Simulation summary

TiZrPbSrO₆ (Pmm2, no. 25) was studied in DFT (PBEsol), where its hole eff. mass (directional harmonic avg.) equals 0.545 m0.

SnZrHf₂Si₄O₁₆ (P4̄m2, no. 115) was studied in DFT (PBEsol), where its hole eff. mass (directional harmonic avg.) equals 2.286 m0, its G_Hill equals 102.7 GPa, its polycrystalline Young's modulus (Hill) equals 267.0 GPa, its highest Γ-point phonon frequency of the simulation cell equals 1048 1/cm and its mixing energy relative to HfSnSi₂O₈ and HfZrSi₂O₈ in the I4̄m2 structure equals -0.047 meV/atom.

Ga₂TeSe (Cm, no. 8) was studied in GLLB-SC, where its hole eff. mass (directional harmonic avg.) equals 0.464 m0.

Within PBE+D3(BJ), GaInAl₂TeSe₃ (Cm, no. 8) is found to have a hole eff. mass (directional harmonic avg.) of 0.290 m0, a G_Hill of 16.28 GPa, a polycrystalline Young's modulus (Hill) of 40.86 GPa, a highest Γ-point phonon frequency of the simulation cell of 369.8 1/cm and a mixing energy relative to In₃GaTeSe₃ and Al₃GaTeSe₃ in the Cm structure of -9.376 meV/atom.

In2GaAlO6 (R3) was studied in PBE+D3(BJ), where its hole eff. mass (directional harmonic avg.) equals 1.715 m0.

Al₄AsP₃O₁₆ (I4̄, no. 82) was studied in DFT (PBEsol) (remark: doubtful), where its hole eff. mass (directional harmonic avg.) equals 5.601 m0.

A nanosheet of SiS₂ (P4₂/nmc, no. 137) (N = 3 layers) was studied in rSCAN, where its hole eff. mass (directional harmonic avg.) equals 0.624 m0.

Cd₂I₃Cl (R3̄m, no. 166) was studied in PBEsol+D3 (remark: doubtful), where its hole eff. mass (directional harmonic avg.) equals 0.866 m0.

Li₄SiGeO₆ (Cm, no. 8) was studied in optB86b-vdW, where its hole eff. mass (directional harmonic avg.) equals 2.671 m0.

Within r2SCAN+D3(BJ), Sb2S3 (Pnma) is found to have a hole eff. mass (directional harmonic avg.) of 0.576 m0.

ScLuY₂O₆ (R3, no. 146) was studied in DFT (PBE) (remark: doubtful), where its hole eff. mass (directional harmonic avg.) equals 2.574 m0.

In₂LuGaO₆ (R3, no. 146) was studied in DFT (PBEsol) (remark: doubtful), where its hole eff. mass (directional harmonic avg.) equals 2.086 m0.